Crystal, Space group, Case, Theory, Remark, Result
monoclinic Sb₂STe₂, P2/m, +1% uniaxial strain along [010], HLE17, -, median photon energy of the optical transitions 2.050 eV
beta-GaSe, P6₃/mmc, +1% uniaxial strain along [0001], DFT (LDA), -, median photon energy of the optical transitions 4.457 eV
triclinic Cu₂ZnSiTe₄, P1, -, DFT (r2SCAN), -, median photon energy of the optical transitions 3.619 eV; ΔE relative to the I4̄2m configuration 4.860 meV per atom
rhombohedral Lu₂MoWN₆, R3, -, r2SCAN+rVV10, -, median photon energy of the optical transitions 3.930 eV
chalcopyrite MgGeAs₂, -, -, LAK, -, median photon energy of the optical transitions 4.222 eV
trigonal HgSiS, P3m1, -, rev-vdW-DF2, -, median photon energy of the optical transitions 2.289 eV
orthorhombic BeCu₂GeS₄, Ama2, -, DFT-PBEsol, doubtful: it relaxed to a cell whose proportions differ from the given one's by over 8%, median photon energy of the optical transitions 4.439 eV; ΔE relative to the I4̄ configuration 29.98 meV per atom; hole conductivity effective mass (directional harmonic mean) 0.392 m_0
monoclinic Ag₆Si₂O₇, P2/c, -, GW (G0W0@PBEsol), doubtful: the cell may not be fully relaxed, median photon energy of the optical transitions 6.810 eV
tetragonal YAlO₂S, P4mm, -, LAK, -, median photon energy of the optical transitions 8.771 eV
SbN9, R-3, at 0.5 GPa, r2SCAN+D3(BJ), -, median photon energy of the optical transitions 5.808 eV
orthorhombic MgInF₅, Immm, -, MS0, -, median photon energy of the optical transitions 13.47 eV
orthorhombic CsMg₃ZnPAs₂, Pmm2, -1% biaxial strain in the (010) plane, G0W0+BSE, -, median photon energy of the optical transitions 4.377 eV
tetragonal CdBeZn₂S₄, I4̄2m, -, DFT-PBEsol, -, median photon energy of the optical transitions 6.136 eV; hole conductivity effective mass (directional harmonic mean) 0.494 m_0
2H-WTe₂, -, -, rev-vdW-DF2, -, median photon energy of the optical transitions 3.293 eV
MgHg2S3, Cm, Cm order, hybrid DFT (HSE06), -, median photon energy of the optical transitions 6.292 eV; ΔE relative to the Cc configuration 2.017 meV per atom
Cd5S4Se, I4/m, -2% uniaxial strain along [001], TM, -, median photon energy of the optical transitions 4.567 eV; E_strain 3.517 meV per atom; uniaxial stress (tension positive) -2.623 GPa
orthorhombic ordered Sc₀.₂₅Al₀.₇₅N, Amm2, C2 order, TASK, -, median photon energy of the optical transitions 8.944 eV
tetragonal TeO₂, P4₂/mbc, -, r2SCAN+D3(BJ), -, median photon energy of the optical transitions 6.782 eV
trigonal PbTiAs₂O₈, P3̄, -, HSE06+BSE, -, median photon energy of the optical transitions 6.563 eV
Zr2Pd2InP, I-42d, -, rMGGAC, -, median photon energy of the optical transitions 2.458 eV
triclinic NaSO₄, P1̄, -, DFT (r2SCAN), -, median photon energy of the optical transitions 12.25 eV
orthorhombic LaTaN₂O, Fmmm, started as Fmmm, DFT-PBEsol, -, median photon energy of the optical transitions 3.699 eV
monoclinic SrMgO₄, C2, +0.5% biaxial strain in the (100) plane, TASK, -, median photon energy of the optical transitions 11.79 eV
tetragonal Ag₂Li₂TiS₄, I4̄2m, +2% uniaxial strain along [001], DFT-PBEsol, -, median photon energy of the optical transitions 4.061 eV; E_strain 0.767 meV per atom; uniaxial stress (tension positive) 0.676 GPa